Computed values

Formula  Symmetry  Theory  Result
Ta2Nb3Mn  R-3m  HSE06  elastic modulus C33 325.3 GPa; elastic modulus C44 96.67 GPa; VRH Poisson's ratio 0.315; speed of sound (longitudinal, polycrystalline) 5.349 km/s; speed of sound (shear waves, polycrystal) 2.781 km/s; ΘD (elastic) 359.4 K
B5N2PAs2  Cm  r²SCAN+SOC  directionally averaged hole effective mass (harmonic mean) 0.292 m₀